Crystal; Symmetry; Method; Electronic permittivity; Refractive index; Birefringence; Reflectance below the gap; Electronic polarisability [Å³ per formula unit]
YWN3; C2/c; HSE06; 6.09; 2.47; 0.159; 0.179; 11.4